Calculated properties

Ca2ZrHfO6 in No. 87 by SevenNet-l3i5 (machine-learned potential) (remark: without LO-TO splitting) → highest phonon wavenumber at q = 0 (without LO–TO splitting) 815 cm^-1
BaAl4 in No. 139 by SevenNet-l3i5 (machine-learned potential) (remark: without LO-TO splitting) → highest phonon wavenumber at q = 0 (without LO–TO splitting) 299 cm^-1
Zn2SnGeN4 in No. 7 by r2SCAN+D3(BJ) (remark: without LO-TO splitting) → highest phonon wavenumber at q = 0 (without LO–TO splitting) 740 cm^-1
Sc2InBN4 in No. 166 by PET-OMAD-S (machine-learned potential) (remark: without LO-TO splitting) → highest phonon wavenumber at q = 0 (without LO–TO splitting) 688 cm^-1
CeNi4Pb in No. 65 by MACE-MPA-0 (machine-learned potential) (remark: without LO-TO splitting) → highest phonon wavenumber at q = 0 (without LO–TO splitting) 257 cm^-1
PNbS4 in No. 82, -2% biaxial strain in the (001) plane by DFT-r2SCAN (remark: without LO-TO splitting) → highest phonon wavenumber at q = 0 (without LO–TO splitting) 441 cm^-1
AsSbSTe2, freestanding sheet by SevenNet-l3i5+D3(BJ) (machine-learned potential) (remark: without LO-TO splitting) → highest phonon wavenumber at q = 0 (without LO–TO splitting) 271 cm^-1
α-SnO by PBE+D3 (remark: without LO-TO splitting) → highest phonon wavenumber at q = 0 (without LO–TO splitting) 445 cm^-1
ScYAlN3 in No. 156 by DFT-PBEsol (remark: without LO-TO splitting) → highest phonon wavenumber at q = 0 (without LO–TO splitting) 710 cm^-1
In3GaP4 in Amm2, +3.38% shear strain between [100] and [010] by MACE-MPA-0 (machine-learned potential) (remark: without LO-TO splitting) → highest phonon wavenumber at q = 0 (without LO–TO splitting) 333 cm^-1
MoNbSi2 in No. 166 by PET-OMat-S (machine-learned potential) (remark: without LO-TO splitting) → highest phonon wavenumber at q = 0 (without LO–TO splitting) 351 cm^-1
NaCuS in No. 129, +3% biaxial strain in the (001) plane by DFT (LDA) (remark: without LO-TO splitting) → highest phonon wavenumber at q = 0 (without LO–TO splitting) 279 cm^-1
CaZn5O6 in No. 115 by SevenNet-l3i5 (machine-learned potential) (remark: without LO-TO splitting) → highest phonon wavenumber at q = 0 (without LO–TO splitting) 531 cm^-1
vacancy-ordered double perovskite Rb2PtI6, -3% biaxial strain in the (001) plane by PET-MAD-S 1.6+D3(BJ) (machine-learned potential) (remark: without LO-TO splitting) → highest phonon wavenumber at q = 0 (without LO–TO splitting) 190 cm^-1
Ga2AlPSb2 in No. 44 by PET-OMat-S (machine-learned potential) (remark: without LO-TO splitting) → highest phonon wavenumber at q = 0 (without LO–TO splitting) 360 cm^-1
Ga2PAs in R3m, on the lattice of In2PAs by PET-OMat-S (machine-learned potential) (remark: without LO-TO splitting) → highest phonon wavenumber at q = 0 (without LO–TO splitting) 255 cm^-1